Simulation summary

Formula; Symmetry; System; Method; Seebeck coefficient with 10²⁰ electrons per cm³ at 300 K, with scattering in proportion to the density of states [μV/K]; Seebeck coefficient with 10²⁰ holes per cm³ at 300 K, with scattering in proportion to the density of states [μV/K]
Li₄CeSn₂; #166; temperature: 300, doping: 20; scattering in proportion to the density of states in LDA with spin-orbit coupling; 285; 217
K₂CdSn; #63; temperature: 300, doping: 20; scattering in proportion to the density of states in r2SCAN; -58; 61
Bi₂SeCl; #166; temperature: 300, doping: 20; scattering in proportion to the density of states in r2SCAN with spin-orbit coupling; -133; 108
AuSe₂Cl; #63; temperature: 300, doping: 20; scattering in proportion to the density of states in r2SCAN with spin-orbit coupling; 8; 47
Bi₂TeCl; #166; temperature: 300, doping: 20; scattering in proportion to the density of states in r2SCAN with spin-orbit coupling; -82; -116
B1 lanthanum phosphide; -; temperature: 300, doping: 20; scattering in proportion to the density of states in PBEsol with spin-orbit coupling; -50; -32